{"compound": "3C-silicon carbide", "system": "boron substitutional on carbon, 3C polytype, charge +1, spin 1, about C3v symmetry, nucleus: C with 4 Si at 1.87 to 1.89 Å, 3.08 Å from the atom with the most spin, mean of 3 alike", "method": "r2SCAN on HSE06 geometries", "remark": "the ground state is unsure; in a test radical the isotropic part was over 25% off the all-electron value", "isotropic ¹³C hyperfine coupling a [MHz]": 2.42, "axial ¹³C hyperfine coupling b (A∥ = a + 2b) [MHz]": 1.68}
{"compound": "C", "space_group": "Fd-3m", "system": "Cl on C's site, charge +1, spin 1, about C2v symmetry, nucleus: C with 4 C at 1.48 to 1.56 Å, 1.48 Å from the atom with the most spin, mean of 2 alike", "method": "r2SCAN on HSE06 geometries", "remark": "in a test radical the isotropic part was over 25% off the all-electron value", "isotropic ¹³C hyperfine coupling a [MHz]": -6.56, "axial ¹³C hyperfine coupling b (A∥ = a + 2b) [MHz]": -0.42}